a B19 PtMo(001) slab (19.7 Å film) was studied in DFT-PBEsol, where its DOS near EF (about ±0.2 eV) equals 0.817 states/eV per atom.